Q: What does r²SCAN give for a neutral Al-site vacancy in monoclinic In₂GaAlP₄ (space group Pc, monoclinic) (32 atoms per supercell) (remark: doubtful: the moment doesn't fit the electron count, so bands are partly filled on this k-mesh)?
A: The calculated widest DOS gap near the Fermi level E_F is 0.537 eV and the calculated electronic gap between occupied and empty levels is 0.000 eV.
In experiments on undoped Al0.25Ga0.25In0.5P (alloy, F-43m), the band gap is 2.25 eV (disordered alloy, at direct-indirect crossover composition).

Q: What does HSE give for a sheet of WOF3 (space group Cmcm) (1 layer)?
A: The average DOS within approximately ±0.2 eV of the Fermi level is 0.458 states/eV per atom.

Task: estimate the r2SCAN+SOC result for Ca-site Cd in tetragonal Ca₂MgPd₄Sb₃ (space group P-4m2, tetragonal) (substituted fraction x = 1/8).
Answer: average DOS within approximately ±0.4 eV of the Fermi level 0.463 states/eV per atom

Task: estimate the HSE result for a neutral N-site vacancy (3-fold site) in orthorhombic SrMg₂WN₄ (space group Pmn2₁, orthorhombic) (32 atoms per supercell).
Answer: total spin moment per cell 1 μ_B and largest atomic spin magnetic moment 0.214 μ_B

Q: What does r²SCAN give for a neutral Ga interstitial in BaGa (space group R-3m) (28-atom cell)?
A: The largest displacement magnitude among host-lattice atoms is 0.108 Å.

Q: What does LDA give for the (100) face of orthorhombic RbLiO (space group Pnma, orthorhombic) (d_slab = 9.7 Å)?
A: The ionisation energy is 2.75 eV.

Q: What does HISS give for the (010) face of orthorhombic RaSrCdSb₂ (space group Cmc2₁, orthorhombic) (d_slab = 9.4 Å)?
A: The calculated minimum vertical band gap is 1.010 eV.

Q: What does HSE give for a nanosheet of rhombohedral Sn₂Te₃ (space group R-3m, rhombohedral) (1 ML) (remark: doubtful)?
A: The average DOS within approximately ±0.2 eV of the Fermi level is 0.412 states/eV per atom.